We ran r2SCAN meta-GGA on AuRh(SO4)2 [C2/m] and found that its bulk modulus B is 31.1 GPa. When RbPdPuS3 [P2_1/m] is calculated with r2SCAN+rVV10, the theoretical electronic band gap Eg with SOC included is 0.00 eV. We ran r2SCAN+rVV10 on C15H10O6Zn [P2/c] and found that its E_form is -0.42 eV per atom. When Sc2TiIn3 [Cmmm] is calculated with r2SCAN meta-GGA, the E_form is -0.46 eV per atom. When RbTlUCl6 [P-31c] is calculated with HSE06 hybrid DFT, the size of the largest magnetic moment inside any uranium atomic sphere is 1.88 Bohr magnetons. When Na6CdI8 [Fm-3m] is calculated with r2SCAN+rVV10, the Cd–I nearest-neighbor distance is 3.03 Å and the Na–I nearest-neighbor distance is 3.18 Å. We ran r2SCAN meta-GGA on Th3Tl5 [Cmcm] and found that its reflectivity for light of wavelength 450 nm is 55 %, its reflectivity for light of wavelength 550 nm is 59 %, its reflectivity for light of wavelength 633 nm is 60 % and its reflectivity for light of wavelength 650 nm is 59 %. We ran HSE06 hybrid DFT on C5H8LiNO4 [P1] and found that its theoretical energy band gap is 6.84 eV. When Sc3CrC4 [Immm] is calculated with r2SCAN meta-GGA (remark: metallic, and in good metals electrons carry most of the heat), the ratio of bulk to shear moduli (K/G) is 1.29, the longitudinal sound velocity vL is 9.14 km s⁻¹, the transverse wave speed cT is 5.64 km s⁻¹, the Debye-averaged speed of sound is 6.23 km s⁻¹, the Debye temperature is 820 K and the theoretical minimum κL is 2.2 W/m·K. When BiSc6Te5 [C2/m] is calculated with r2SCAN+rVV10, the second-order elastic constant C11 is 113 GPa, the second-order elastic constant C12 is 38.1 GPa, the second-order elastic constant C13 is 55.8 GPa, the second-order elastic constant C22 is 113 GPa, the second-order elastic constant C23 is 55.5 GPa and the second-order elastic constant C33 is 95.6 GPa. When Mg2NiRh [P4/mmm] is calculated with r2SCAN meta-GGA, the bulk modulus is 114 GPa. When BaGeV2O8 [C2/m] is calculated with r2SCAN shifted to the HSE06 gap, the energy at which direct absorption first reaches 1 per micrometre is 5.00 eV, the theoretical E_onset − Eg is 0.33 eV, the energy at which direct absorption first reaches 10 per micrometre is 5.09 eV, the direct absorption coefficient at 589 nm is 0.00 per μm and the ideal solar cell efficiency for a 0.5 μm thick absorber with direct absorption only is 0.0 %.